{"formula": "wurtzite ZnO", "sg": "P63mc", "case": "Ag on Zn's site, net spin 1 μB at charge 0 and 0 μB at charge -1", "xc": "r²SCAN", "remark": "from an extrapolated curve; such values missed their lab check", "relaxation energy (charge 0, from the geometry of charge -1) [eV]": 0.45, "Huang Rhys factor (charge 0, from the geometry of charge -1)": 20}
{"formula": "ordered Hf0.5Zr0.5O2", "sg": "No. 7", "case": "point defect Cu(Hf), M_tot = 3 μ_B at q = +2, M_tot = 4 μ_B at q = +1, metastable state at q = +1", "xc": "HISS", "remark": "the same atoms are lower as another defect; one charge is never the lowest (negative U); such values missed their lab check", "relaxation energy (charge +2, from the geometry of charge +1) [eV]": 1.30, "Huang Rhys factor (charge +2, from the geometry of charge +1)": 34, "effective phonon energy (charge +2, along the +2/+1 configuration coordinate) [meV]": 34, "relaxation energy (charge +1, from the geometry of charge +2) [eV]": 1.36, "Huang Rhys factor (charge +1, from the geometry of charge +2)": 39, "effective phonon energy (charge +1, along the +2/+1 configuration coordinate) [meV]": 30}
{"formula": "baddeleyite-type hafnium oxide", "case": "point defect Re(Hf), net spin moment: 2 μB for charge -1, 3 μB for charge -2", "xc": "HISS", "remark": "a lower electronic state was found; one charge is never the lowest (negative U); the spin is unsure; such values missed their lab check", "relaxation energy (charge -1, from the geometry of charge -2) [eV]": 2.55}
{"formula": "cubic diamond (carbon)", "case": "point defect V(C), net spin moment: 3 μB for charge -1, 2 μB for charge -2", "xc": "HSE", "remark": "such values missed their lab check", "relaxation energy (charge -1, from the geometry of charge -2) [eV]": 0.10, "Huang Rhys factor (charge -1, from the geometry of charge -2)": 1.2, "effective phonon energy (charge -1, along the -1/-2 configuration coordinate) [meV]": 80, "relaxation energy (charge -2, from the geometry of charge -1) [eV]": 0.10, "Huang Rhys factor (charge -2, from the geometry of charge -1)": 1.2, "effective phonon energy (charge -2, along the -1/-2 configuration coordinate) [meV]": 81}